Calculated properties

Calculations on an MFM capacitor at V = 0 (film: Pca21 Hf₀.₅Zr₀.₅O₂ (001), both electrodes: W (110)) (8 cation planes thick, ordered alloy, bcc W strained to fit the film, single domain, polarization counted from cubic fluorite, with Sn in place of all the outermost cations at its top interface, polarized toward the top interface) with RPBE on r²SCAN+rVV10 geometries (remark: the same calculation in HSE06 missed its lab check; an interface reacted) yield an n-type SBH (polarization away from the interface) of 1.61 eV, a φBn at the interface where P points from the film into the electrode of 2.23 eV, a hole Schottky barrier height with polarization pointing away from the interface of 2.62 eV and an EF − EV at the interface that the polarisation points towards of 2.00 eV. Calculations on a shorted capacitor of polar (Pca21) Hf0.5Zr0.5O2 (001) between Mo(110) electrodes (8 cation planes thick, ordered alloy, bcc Mo strained to fit the film, abrupt single-domain model, polarization counted from cubic fluorite, with Ta in place of all the outermost cations and 1/2 O added for each outermost cation at its top interface, polarized toward the top interface) with PBEsol with a finer k-mesh on r²SCAN+rVV10 geometries (remark: the same calculation in HSE06 missed its lab check) yield a φBn at the interface where P points from the film into the electrode of 1.15 eV. With TASK on r²SCAN+rVV10 geometries, we obtain for a shorted capacitor of wurtzite Al0.67Sc0.33N (0001) between Mo(110) electrodes (8 cation planes thick, ordered alloy with zigzag chains of the rarer cation, bcc Mo strained to fit the film, single domain, with Ti in place of the metal of the electrode's first plane at its top interface, polarized away from the top interface) (remark: the same calculation in HSE06 missed its lab check) an n-type SBH (polarization away from the interface) of 0.68 eV, a φBn at the interface where P points from the film into the electrode of 1.83 eV, a hole Schottky barrier height with polarization pointing away from the interface of 3.33 eV and an EF − EV at the interface that the polarisation points towards of 2.19 eV. With HSE06 band edges on the r²SCAN+rVV10 line-up, we obtain for a shorted capacitor of wurtzite Al0.67Sc0.33N (0001) on Al(111) and under Ru(0001) (8 cation planes thick, ordered alloy with zigzag chains of the rarer cation, fcc Al and hcp Ru strained to fit the film, abrupt single-domain model, polarized away from the top interface) (remark: this method missed its lab check) an n-type SBH (polarization away from the interface) of 1.68 eV, a φBn at the interface where P points from the film into the electrode of 1.37 eV, a hole Schottky barrier height with polarization pointing away from the interface of 2.44 eV and an EF − EV at the interface that the polarisation points towards of 2.75 eV. With PBEsol on r²SCAN+rVV10 geometries, we obtain for a polar tetragonal (P4mm) BaTiO₃(001) slab between the (001) faces of two short-circuited platinum electrodes (17 cation planes thick, ending in BaO, fcc Pt strained to fit the film, abrupt single-domain model, with La in place of all the outermost cations at its top interface, polarized away from the top interface, reached by spontaneous reversal from the opposite polarity) (remark: the same calculation in HSE06 missed its lab check) an n-type SBH (polarization away from the interface) of 0.88 eV, a φBn at the interface where P points from the film into the electrode of 1.00 eV, a hole Schottky barrier height with polarization pointing away from the interface of 0.95 eV and an EF − EV at the interface that the polarisation points towards of 0.83 eV. Calculations on an MFM capacitor at V = 0 (film: Pca21 HfO₂ (001), both electrodes: Mo (110)) (8 cation planes thick, bcc Mo strained to fit the film, abrupt single-domain model, polarization counted from cubic fluorite, with 1 O removed for each outermost cation at its top interface, polarized away from the top interface) with TASK on r²SCAN+rVV10 geometries (remark: the same calculation in HSE06 missed its lab check) yield an n-type SBH (polarization away from the interface) of 2.09 eV, a φBn at the interface where P points from the film into the electrode of 2.88 eV, a hole Schottky barrier height with polarization pointing away from the interface of 3.79 eV and an EF − EV at the interface that the polarisation points towards of 3.00 eV. Calculations on a shorted capacitor of polar (Pca21) Hf0.5Zr0.5O2 (111) between Ru(0001) electrodes (6 cation planes thick, ordered alloy, hcp Ru strained to fit the film, single domain, polarization counted from cubic fluorite, with Ga in place of all the outermost cations and 1/2 O removed for each outermost cation at its top interface, polarized away from the top interface) with LDA on r²SCAN+rVV10 geometries (remark: the same calculation in HSE06 missed its lab check) yield an n-type SBH (polarization away from the interface) of 1.88 eV, a φBn at the interface where P points from the film into the electrode of 1.69 eV, a hole Schottky barrier height with polarization pointing away from the interface of 2.01 eV and an EF − EV at the interface that the polarisation points towards of 2.20 eV. With self-consistent HSE06 on r²SCAN+rVV10 geometries, we obtain for an MFM capacitor at V = 0 (film: Pca21 ZrO₂ (001), both electrodes: Pd (111)) (monodomain ferroelectric 8 cation layers thick, fcc Pd strained to be commensurate with it, sharp interfaces, zero of polarization at cubic fluorite) (remark: the same calculation in HSE06 missed its lab check; the electrode is strained by up to 5.9%; a hybrid is unreliable in the metal) an n-type SBH (polarization away from the interface) of 2.65 eV, a φBn at the interface where P points from the film into the electrode of 3.37 eV, a hole Schottky barrier height with polarization pointing away from the interface of 2.88 eV and an EF − EV at the interface that the polarisation points towards of 2.16 eV. Calculations on an MFM capacitor at 0 V (ferroelectric: Pca21 Hf₀.₅Zr₀.₅O₂ (111), both electrodes: Ir (111)) (6 cation planes thick, ordered alloy, fcc Ir strained to fit the film, abrupt single-domain model, polarization counted from cubic fluorite, with 1 O removed for each outermost cation at its top interface, polarized away from the top interface) with TASK on r²SCAN+rVV10 geometries (remark: the same calculation in HSE06 missed its lab check) yield an n-type SBH (polarization away from the interface) of 1.93 eV, a φBn at the interface where P points from the film into the electrode of 2.61 eV, a hole Schottky barrier height with polarization pointing away from the interface of 3.38 eV and an EF − EV at the interface that the polarisation points towards of 2.70 eV. With HSE06 band edges on the r²SCAN+rVV10 line-up, we obtain for a short-circuited oxide capacitor of tetragonal PbTiO₃ (001) (P4mm) on SrRuO₃(001) and under SrVO₃(001), both electrodes with SrO termination (17 cation planes thick, ending in TiO2, cubic perovskite SrRuO3 and cubic perovskite SrVO3 strained to fit the film, abrupt single-domain model, polarized away from the top interface) (remark: this method missed its lab check; carriers spilled into the film in r2SCAN+rVV10, so barriers and fields reflect a pinned band edge, not the interface) an n-type SBH (polarization away from the interface) of 1.45 eV, a φBn at the interface where P points from the film into the electrode of 0.18 eV, a hole Schottky barrier height with polarization pointing away from the interface of 1.41 eV and an EF − EV at the interface that the polarisation points towards of 2.68 eV. With spin-polarized r²SCAN+rVV10 on geometries relaxed without spin, we obtain for a short-circuited bottom SrRuO₃(001) (SrO-terminated) / tetragonal P4mm PbTiO₃(001) / top Pd(001) capacitor (17 cation planes thick, ending in TiO2, cubic perovskite SrRuO3 and fcc Pd strained to fit the film, abrupt single-domain model, polarized toward the top interface) (remark: the same calculation in HSE06 missed its lab check; sensitive to spin; a band edge is near the Fermi level in r2SCAN+rVV10, so carriers may spill into the film) an n-type SBH (polarization away from the interface) of 1.29 eV, a φBn at the interface where P points from the film into the electrode of 0.01 eV, a hole Schottky barrier height with polarization pointing away from the interface of 0.62 eV and an EF − EV at the interface that the polarisation points towards of 1.91 eV. With HSE06 band edges on the r²SCAN+rVV10 line-up, we obtain for an MFM capacitor at V = 0 (film: Pca21 ZrO₂ (001), both electrodes: Mo (110)) (8 cation planes thick, bcc Mo strained to fit the film, abrupt single-domain model, polarization counted from cubic fluorite, with 1/2 O removed and 1/2 F added for each outermost cation at its top interface, polarized away from the top interface) (remark: this method missed its lab check) an n-type SBH (polarization away from the interface) of 1.80 eV, a φBn at the interface where P points from the film into the electrode of 1.84 eV, a hole Schottky barrier height with polarization pointing away from the interface of 3.75 eV and an EF − EV at the interface that the polarisation points towards of 3.72 eV. With PBEsol with a finer k-mesh on r²SCAN+rVV10 geometries, we obtain for a wurtzite AlN(0001) capacitor with short-circuited Pt(111) electrodes (8 cation planes thick, fcc Pt strained to fit the film, abrupt single-domain model, with 1/3 N removed and 1/3 O added for each outermost cation at its top interface, polarized toward the top interface) (remark: the same calculation in HSE06 missed its lab check; an electrode reconstructed) an n-type SBH (polarization away from the interface) of 2.97 eV, a φBn at the interface where P points from the film into the electrode of 2.22 eV, a hole Schottky barrier height with polarization pointing away from the interface of 1.23 eV and an EF − EV at the interface that the polarisation points towards of 1.97 eV. Calculations on a shorted capacitor of polar (Pca21) Hf0.5Zr0.5O2 (111) between Pt(111) electrodes (6 cation planes thick, ordered alloy, fcc Pt strained to fit the film, abrupt single-domain model, polarization counted from cubic fluorite, with W in place of all the outermost cations and 1 O added for each outermost cation at its top interface, polarized away from the top interface) with PBEsol with a finer k-mesh on r²SCAN+rVV10 geometries (remark: the same calculation in HSE06 missed its lab check; an electrode reconstructed; sensitive to spin; the film became distorted at an interface) yield an n-type SBH (polarization away from the interface) of 1.97 eV, a φBn at the interface where P points from the film into the electrode of 2.07 eV, a hole Schottky barrier height with polarization pointing away from the interface of 2.04 eV and an EF − EV at the interface that the polarisation points towards of 1.93 eV. With LDA on r²SCAN+rVV10 geometries, we obtain for a short-circuited oxide capacitor of tetragonal BaTiO₃ (001) (P4mm) on SrRuO₃(001) and under SrMoO₃(001), both electrodes with SrO termination (17 cation planes thick, ending in TiO2, cubic perovskite SrRuO3 and cubic perovskite SrMoO3 strained to fit the film, abrupt single-domain model, polarized away from the top interface) (remark: the same calculation in HSE06 missed its lab check; sensitive to the k-mesh; sensitive to spin; a band edge is near the Fermi level in r2SCAN+rVV10, so carriers may spill into the film) an n-type SBH (polarization away from the interface) of 0.23 eV, a φBn at the interface where P points from the film into the electrode of -0.04 eV, a hole Schottky barrier height with polarization pointing away from the interface of 1.54 eV and an EF − EV at the interface that the polarisation points towards of 1.81 eV. Calculations on a zero-bias junction of FE Hf₀.₅Zr₀.₅O₂(001) (Pca2_1) with Ti-terminated TiN(111) on both sides (8 cation planes thick, ordered alloy, rock-salt TiN strained to fit the film, abrupt single-domain model, polarization counted from cubic fluorite, with 1/2 O added and 1/2 H added for each outermost cation at its top interface, polarized toward the top interface) with HSE06 band edges on the r²SCAN+rVV10 line-up (remark: this method missed its lab check) yield an n-type SBH (polarization away from the interface) of 1.38 eV, a φBn at the interface where P points from the film into the electrode of 1.44 eV, a hole Schottky barrier height with polarization pointing away from the interface of 4.40 eV and an EF − EV at the interface that the polarisation points towards of 4.35 eV. Calculations on a monoclinic P21/c ZrO₂ (001) film sandwiched between short-circuited Rh(110) electrodes (single-domain abrupt model, 8 cation planes, clamped to the polar phase's lattice, twofold axis a along the polar phase's long axis, fcc Rh strained to the film) with LDA on r²SCAN+rVV10 geometries (remark: the same calculation in HSE06 missed its lab check) yield an average electron Schottky barrier of the top and bottom interfaces of 1.12 eV and a p-type SBH (average of both contacts) of 2.49 eV. Calculations on a shorted capacitor of wurtzite Al0.67Sc0.33N (0001) on Pt(111) and under W-ended WN(0001) (8 cation planes thick, ordered alloy with zigzag chains of the rarer cation, fcc Pt and NiAs-type WN strained to fit the film, abrupt single-domain model, polarized toward the top interface) with HSE06 band edges on the r²SCAN+rVV10 line-up (remark: this method missed its lab check) yield an n-type SBH (polarization away from the interface) of 2.15 eV, a φBn at the interface where P points from the film into the electrode of 1.84 eV, a hole Schottky barrier height with polarization pointing away from the interface of 2.00 eV and an EF − EV at the interface that the polarisation points towards of 2.31 eV. Calculations on a shorted capacitor of polar (Pca21) Hf0.5Zr0.5O2 (001) between Hf-ended HfN(111) electrodes (8 cation planes thick, ordered alloy, rock-salt HfN strained to fit the film, abrupt single-domain model, polarization counted from cubic fluorite) with RPBE on r²SCAN+rVV10 geometries (remark: the same calculation in HSE06 missed its lab check; the electrode is strained by up to 5.3%; the film became distorted at an interface) yield an n-type SBH (polarization away from the interface) of 0.83 eV and a φBn at the interface where P points from the film into the electrode of 0.34 eV. With HSE06 band edges on the r²SCAN+rVV10 line-up, we obtain for the Ru(0001)/w-AlN(0001)/Ru(0001) junction in short circuit (8 cation planes thick, hcp Ru strained to fit the film, abrupt single-domain model, with 1/3 H added for each outermost cation at its top interface, polarized away from the top interface) (remark: this method missed its lab check; sensitive to the k-mesh) an n-type SBH (polarization away from the interface) of 3.20 eV, a φBn at the interface where P points from the film into the electrode of 3.30 eV, a hole Schottky barrier height with polarization pointing away from the interface of 2.48 eV and an EF − EV at the interface that the polarisation points towards of 2.37 eV.